Calculated properties

- Ag at the (11-22)[1-100] symmetric tilt grain boundary in hcp Ru, 1.06 solute atoms per nm²: DFT (PBEsol) (remark: the same calculation in r2SCAN missed its lab check) E_seg at the most stable site (reference: most stable site in bulk Ru, negative = bound) -0.45 eV
- β-Si3N4(0001) with 6.0 NH2 and 6.0 NH per nm², etch step (*N)SiF3 + FNO(g) → *N(NO) + SiF4(g) (FNO breaking the last Si-N back bond; once the site has reacted with 2 HF), 1.50 nm² cell: r²SCAN+rVV10 (remark: this method missed its lab check on barriers; a lower path may exist) intrinsic activation barrier (referenced to the adsorbed reactants) 0.45 eV, transition-state energy relative to the separated reactants -0.15 eV, energy barrier for the reverse reaction, starting from an intermediate 1.54 eV
- Si(CH2Cl)(CH3)2-OSiH3 (a model compound for silanized oxides or low-k films) undergoing Si–O cleavage by HF2⁻ in aqueous medium, 3 additional explicit H₂O, etchant at 1 mol L⁻¹, associative reaction path: ωB97M-V/C-PCM//B3LYP-D4 (remark: this method missed its lab check; the change with temperature is unreliable) log10 of the Eyring rate constant per bond (s⁻¹) at 80 °C and 1 M etchant -0.6
- slab of Ge(111) whose top-layer atoms are each capped with one H, etch step (*Ge)GeH(OH)2 → *GeH + Ge(OH)2(g) (Ge(OH)2 leaving), 1.25 nm² slab model: r²SCAN+rVV10 interatomic distance between the newly bonded Ge and H atoms in the product 1.54 Å
- amorphous multicomponent oxide with In, Ga and Zn cations in a mole ratio of 2:3:1, In atom (neighbours O at 2.13, 2.16, 2.18, 2.19, 2.26 and 2.26 Å; nearest metal Zn at 2.86 Å; 2.67 Å from the defect) at interstitial H (charge +1; as a hydroxyl; nearest metals Ga at 2.6 Å, Zn at 2.6 Å, In at 2.7 Å, In at 2.7 Å and In at 2.7 Å): LAK on r²SCAN geometries (remark: such values missed their lab check, which had only other elements; a learned potential made the glass; the structure isn't a minimum in HSE06; includes a lasting rearrangement of the glass) ¹¹⁵In NMR quadrupolar coupling parameter C_Q 149 MHz, electric-field-gradient (EFG) asymmetry η 0.54
- ZrCl3 adsorbed on the ZrAl3(110) surface, D0₂₃ structure, Al-terminated: detailed balance with unit sticking on optB88-vdW//rev-vdW-DF2 (remark: the same calculation in rev-vdW-DF2 missed its lab check on binding energies) log10 of the desorption rate constant in s⁻¹ at 200 °C -12.4, log10 of the desorption rate constant in s⁻¹ at 300 °C -7.2, log10 of the desorption rate constant in s⁻¹ at 400 °C -3.6
- OH on F/H-terminated GaN(10-10) (one F atop every surface Ga, one H atop every surface N), undissociated, 1.01 molecules/nm²: r²SCAN+rVV10 (remark: not checked against measurements; a bond of the surface opens) ΔE_ads (negative means binding) -0.80 eV
- clean (-111)-oriented slab of monoclinic HfO2, ligand transfer O* + TaF5 → O-TaF4* + F*, which hands F to a top Hf atom (originally bonded to 6 O), A = 1.31 nm² per surface cell: RPBE//r²SCAN+rVV10 (remark: not checked against measurements; the ligand ends on another atom) energy of reaction at the most stable site found, referenced to the separated reactants -1.34 eV
- CdTe (F-43m) with Br on 6.25% of the Te sites (9.0×10²⁰ cm⁻³), periodic array of neutral dopants, at the undoped r2SCAN+rVV10 lattice, no spin-orbit coupling: r2SCAN meta-GGA (remark: not checked against measurements) band velocity at EF normalised to the undoped value after correction for band folding by the dopant array 0.98, spectral weight of the unfolded band at the Fermi surface 77 %, site-projected band weight on Br (Fermi surface) 3.7 %, Fermi-surface band character from the original atom on the dopant site, before substitution 2.8 %
- the aqueous cleavage of the Ge-O bond of Ge(OH)F2-OSiH3 (a cluster model of SiGe's oxide) by OH⁻, 3 further explicit waters, etchant at 1 mol/L, associative path: ωB97M-V/C-PCM//B3LYP-D4 (remark: this method missed its lab check) activation free energy at 25 °C (largest rise from the reactants or any earlier minimum) 57.6 kJ/mol, log10 of the Eyring rate constant per bond (s⁻¹) at 25 °C and 1 M etchant 2.7
- gas-phase protolysis of bis(ethylene)(cyclopentadienyl)rhodium(I) with HBr to Rh(C2H4)2Br + CpH: transition-state theory with Eckart tunneling on PBE0-D3(BJ)//ωB97X-D3(BJ) (remark: the same calculation in ωB97M-V missed its lab check on rates) log10 of the high-pressure-limit rate constant (cm³ molecule⁻¹ s⁻¹) at 100 °C -23.9, log10 of the high-pressure-limit rate constant (cm³ molecule⁻¹ s⁻¹) at 200 °C -21.8, log10 of the high-pressure-limit rate constant (cm³ molecule⁻¹ s⁻¹) at 300 °C -20.3, log10 of the high-pressure-limit rate constant (cm³ molecule⁻¹ s⁻¹) at 400 °C -19.3
- missing O atom with N added, near the boundary of amorphous HfO2 on amorphous SiO2, 1.2 Å from interface 1 on the amorphous HfO2 side: r2SCAN meta-GGA (remark: one site in one model; a metastable level in HSE06; the same calculation in HSE06 missed its lab check) 0/-1 trap level above the valence band edge of amorphous HfO2 1.21 eV
- H transfer to the surface (SiH3Cl* → SiH2Cl* + H*) on the Si-terminated (112) slab of tetragonal WSi2 with a preadsorbed O layer of 12.9 atoms nm⁻², lateral cell area: 1.24 nm²: r²SCAN+rVV10//rev-vdW-DF2 (remark: not checked against measurements; the surface itself rearranges; it may split as it lands; may include a further rebuilding of the surface) energy change of the surface reaction, each species adsorbed on its own -0.31 eV
- reaction Rh(EtCp)(chd)* + O* → Rh(cyclo[CH2CHCHCHCHCH])(EtCp)* + OH* on Rh(100), chd: 1,3-cyclohexadiene: optB88-vdW//rev-vdW-DF2 (remark: the same calculation in rev-vdW-DF2 missed its lab check) transition-state energy relative to the separately adsorbed reactants 1.49 eV
- amorphous Ga2O3, Ga atom (bonded to 6 O; 4.00 Å from the defect) at an O vacancy holding one H (charge -1; as H on metal; the missing O was bonded to 3 Ga; nearest metals Ga at 1.7 Å, Ga at 1.7 Å, Ga at 2.0 Å, Ga at 3.3 Å and Ga at 3.3 Å): r2SCAN meta-GGA (remark: such values missed their lab check; a learned potential made the glass; metals trap two of the electrons) ⁷¹Ga quadrupole coupling C_Q (eQV_zz/h) 19.8 MHz, electric-field-gradient (EFG) asymmetry η 0.86
- sapphire (Al2O3), fluorine substituting for oxygen next to carbon substituting for aluminum, charge +1, spin 1/2, about C1 symmetry, nucleus: Al with 6 O at 1.76 to 2.17 Å, 3.14 Å from the atom with the most spin: PBEsol on HSE06 geometries (remark: the isotropic part lacks core polarization) isotropic component of the aluminum-27 hyperfine interaction 18.6 MHz, ²⁷Al dipolar hyperfine coupling b (A∥ = a_iso + 2b) 1.50 MHz
- CuI in F-43m, in tension along [100], other stresses relaxed: r2SCAN meta-GGA ΔV/V0 at 15% tensile strain 3.4 %, ΔV/V0 at 17.5% tensile strain 4.3 %, ΔV/V0 at 20% tensile strain 5.0 %, ΔV/V0 at 22.5% tensile strain 6.0 %, ΔV/V0 at 25% tensile strain 6.9 %, ΔV/V0 at 27.5% tensile strain 8.0 %
- gaseous Cu(OAc), name: (acetato)copper: binary-encounter-Bethe (BEB) theory on G0W0 levels//ωB97X-D3(BJ) (remark: not checked against measurements) electron-impact total ionization cross section (TICS) at 70 eV 11.6 Å², electron-impact total ionization cross section (TICS) at 100 eV 12.0 Å², electron-impact total ionization cross section (TICS) at 200 eV 10.8 Å², electron-impact total ionization cross section (TICS) at 500 eV 7.20 Å², electron-impact total ionization cross section (TICS) at 1000 eV 4.64 Å²
- ordered Hf0.5Zr0.5O2 in Pc, interstitial hydrogen next to tungsten substituting for hafnium, polar orthorhombic phase, Hf and Zr in alternate (001) planes, charge 0, spin 1/2, about C1 symmetry, nucleus: W with 1 H at 1.65 Å and 7 O at 2.05 to 2.22 Å, part of the defect and with the most spin: DD-PBE0 on HSE06 geometries (remark: transition-metal guests' couplings missed their lab check; the orbital term is left out, and may be large; the isotropic part lacks core polarization) dipolar hyperfine constant T(¹⁸³W) (A∥ = A_iso + 2T) -34.7 MHz
- diamond cubic Si in Fd-3m, interstitial carbon next to a substitutional germanium dopant, M_tot = 1 μ_B at q = +1, M_tot = 0 μ_B at q = 0: DD-r²SCAN (remark: such barriers missed their lab check, and real ones can be far lower) electron capture barrier Eb (classical, CCD, initial charge state q = +1) 1.34 eV, electron capture barrier from Marcus theory (initial charge state +1) 1.26 eV, Marcus barrier for hole capture in charge state 0 0.12 eV
- NbSi2 in P6222, Rh migration by the vacancy mechanism, on Nb's site, paired with a vacancy of Nb: r2SCAN meta-GGA QTAIM (Bader) net atomic charge of Rh at the saddle point -0.74 e, local magnetic moment on Rh in the transition state 0 μ_B, relaxation volume at the saddle point -1.0 Å3, minimum Rh-Si distance at the transition state 2.50 Å, minimum Rh-Nb distance at the transition state 3.08 Å
- H3PO4-promoted hydrolytic cleavage of the Si(NH2)2-NH bond (Si–N) in cyclic Si(NH2)2NH(SiH2NH) (a cluster model for silicon nitride) in water, 3 additional explicit H₂O, etchant at 1 mol L⁻¹, associative reaction path: LC-ωPBE-D3(BJ)/SMD//B3LYP-D4 (remark: this method missed its lab check; in ωB97M-V/SMD it lies below a neighboring minimum, so is no barrier from that side) free energy of the hydrogen-transfer transition state TS2 with respect to the isolated reactants at 25 °C -15.2 kJ/mol, fourth transition-state free energy with respect to infinitely separated reactants (hydrogen transfer, 25 °C) -70.2 kJ/mol, relative Gibbs energy of TS5 (H transfer, 25 °C, separated reactants = 0) -90.2 kJ/mol
- the reaction Ir(C2H4)2(Cp)* → Ir(C2H4)2* + (Cp)* on Ir(111) precovered with 7.4 O per nm², 1.61 nm² cell: optB88-vdW//rev-vdW-DF2 (remark: the same calculation in rev-vdW-DF2 missed its lab check on clean surfaces' barriers; the barrier may be far too high, as the path may not begin at the reactant's lowest pose; DFT didn't follow the whole path) activation energy (Ea) relative to the adsorbed reactant state 1.52 eV
- MoO(OH)Br2* dissociation to MoO2Br2* and H* on Mo/Si-terminated t-MoSi2(110): r²SCAN+rVV10//rev-vdW-DF2 (remark: this method puts whole depositions too far uphill) energy change of the surface reaction, each species adsorbed on its own 0.06 eV
- amorphous In-Ga-Zn oxide (In:Ga:Zn = 1:2:1), In atom (bonded to 5 O; 3.38 Å from the defect) at interstitial H (charge -1; as a hydroxyl; nearest metals Ga at 2.4 Å, Ga at 2.4 Å, In at 2.8 Å, Ga at 2.9 Å and Ga at 3.0 Å): HSE06 on r²SCAN geometries (remark: such values missed their lab check, which had only other elements; a learned potential made the glass; it may ionize in a larger cell; metals trap two of the electrons, and in HSE06 such forms are almost never as stable as charge +1; includes a lasting rearrangement of the glass) ¹¹⁵In NMR quadrupolar coupling parameter C_Q -313 MHz
- bare (111)-oriented copper surface, surface Cu atom (bonded to 9 Cu, and to O of the adsorbate; level with the adsorbate-free surface's top heavy atom; one of 5 alike) beside reacted HNO3 (split into NO2 (on Cu) and OH (on Cu)), at a coverage of 1.14/nm²: RPBE ΔSCF on r²SCAN+rVV10 geometries (remark: other products may be lower) binding energy of the Cu 2p3/2 photoemission line (zero at the Fermi level, calibrated using one measured line) 932.39 eV, Cu 2p3/2 binding energy shift relative to the substrate peak -0.42 eV
- uncovered Ni(111) surface, etch step CHF3(g) → CHF2 (on 1 Ni) + F (on 3 Ni) (CHF3 breaking its C-F bond), A = 0.83 nm² per surface cell: transition-state theory on r²SCAN+rVV10 (remark: not checked against measurements) log10 of the rate of passing over the activation barrier in s⁻¹ per available site, gas reactant at 1 Torr, 25 °C -17.9, log10 of the rate of passing over the activation barrier in s⁻¹ per available site, gas reactant at 1 Torr, 250 °C -8.7, log10 of the rate of passing over the activation barrier in s⁻¹ per available site, gas reactant at 1 Torr, 600 °C -3.5, log10 of the surface reaction rate constant in s⁻¹ at 25 °C, from the adsorbed state -11.4, log10 of the surface reaction rate constant in s⁻¹ at 250 °C, from the adsorbed state -0.9, log10 of the surface reaction rate constant in s⁻¹ at 600 °C, from the adsorbed state 4.8
- ordered In0.75Al0.25As in P-43m, lead substituting for indium, ordered alloy: HSE06 + a hydrogenic model with r²SCAN's band mass (remark: spin-orbit coupling matters here, and is left out; this method missed its lab check) (0/+) charge transition level above the VBM 1.04 eV, (0/+) charge transition level below the CBM 0.00 eV
- the sublimation 2 BeCl2(s) → Be2Cl4(g), framework structure, space group I41/acd, 16 formula units per primitive cell: rev-vdW-DF2 (remark: this method missed its lab check on differences between like compounds; probably too high, as the crystal has no thermal expansion or disorder) S_gas − S_solid at 298 K and 1 bar 220 J/(mol K)
- HN(CH3)2* → N(CH3)2* + H*, Al/Cu-terminated η2-CuAl(001), axes b < c < a: RPBE//rev-vdW-DF2 (remark: not checked against measurements) energy change of the surface reaction, each species adsorbed on its own 0.12 eV
- bare (0001)-oriented cobalt surface, C atom (bonded to 2 H, C and I) of intact adsorbed EtI, at a coverage of 1.19/nm²: r²SCAN+rVV10 (remark: at best metastable, as a reacted form is lower) C–H bond length 1.09 Å, C-C bond distance 1.50 Å, C–I bond length 2.25 Å, height above the topmost non-hydrogen atom of the adsorbate-free surface 3.4 Å
- aqueous conversion of [TiO(C5H7O2)2(H2O)] (octahedral, singlet, ligand bound by 4 carbonyl O) to [TiO(C5H7O2)2] (square pyramidal, singlet, ligand bound by 4 carbonyl O), balanced by liquid water; ligand, in any protonation state: acetylacetonate: ωB97M-V/SMD//B3LYP-D4 with 12 explicit outer waters and a learned potential's vibrations (remark: not checked against measurements; unsure by about 10 kJ/mol) standard Gibbs free energy change at 25 °C 11.0 kJ/mol